Computed values

orthorhombic perovskite BaZrS3 | r2SCAN+rVV10 and r2SCAN | strongest Raman line 217 cm-1 | strongest Raman line percent of area 20 | strongest Raman line efficiency 580 ×10⁻⁹ per cm per sr | total Raman efficiency 2900 ×10⁻⁹ per cm per sr | mean electronic permittivity 8.26
scheelite SrWO4 (I41/a), electrons | r2SCAN with spin–orbit coupling | Seebeck coefficient at 900 K (doping 1e+18 per cm³) -825 μV/K | Seebeck coefficient at 900 K (doping 1e+19 per cm³) -626 μV/K | Seebeck coefficient at 900 K (doping 1e+20 per cm³) -428 μV/K | Seebeck coefficient at 900 K (doping 1e+21 per cm³) -233 μV/K
Ag2InBS4 (I-4) | DFT (r2SCAN) | mean phonon frequency (Ag) 69 cm-1 | mean phonon frequency (In) 123 cm-1 | mean phonon frequency (B) 547 cm-1 | mean phonon frequency (S) 273 cm-1
alpha-GeTe (R3m), at 300 K | r2SCAN+rVV10 | frequency below which heat is carried (50%) 56 cm-1 | frequency below which heat is carried (90%) 126 cm-1
CrMo2Se2S4 (R3m), at a temperature of 300 K | r2SCAN+rVV10 | median free path (heat carriers) 140 nm | median speed (heat carriers) 3.5 km/s | median lifetime (heat carriers) 30 ps
9R-BaMnO3 (R-3m) | r2SCAN+U | compliances at 0 K (S11 + S12) 3.74 1/TPa | compliances at 0 K (S13) -0.66 1/TPa | compliances at 0 K (S33) 3.98 1/TPa
NaErSe2 (R-3m), at a temperature of 300 K | DFT (r2SCAN) | frequency below which heat is carried in 100 nm grains (50%) 69 cm-1 | frequency below which heat is carried in 100 nm grains (90%) 145 cm-1
AgCrSnSe4 (Imma), at a temperature of 300 K | DFT (r2SCAN) | median free path (heat carriers) 83 nm | median speed (heat carriers) 1.9 km/s | median lifetime (heat carriers) 34 ps
MgAl2TiO6 (R3) | DFT (r2SCAN) | strongest Raman line 697 cm-1 | strongest Raman line percent of area 26 | strongest Raman line efficiency 86 ×10⁻⁹ per cm per sr | total Raman efficiency 330 ×10⁻⁹ per cm per sr | mean electronic permittivity 3.88
Na3Li3In2F12 (Ia-3d) | DFT (r2SCAN) (remark: without LO-TO splitting) | top optical phonon 598 cm-1
BaCaAg4 (P6/mmm) | DFT (r2SCAN) | highest phonon energy 22 meV
CuGaTeS (Cc) | DFT (r2SCAN) | strongest Raman line 189 cm-1 | strongest Raman line percent of area 35 | strongest Raman line efficiency 9000 ×10⁻⁹ per cm per sr | total Raman efficiency 26000 ×10⁻⁹ per cm per sr | mean electronic permittivity 9.73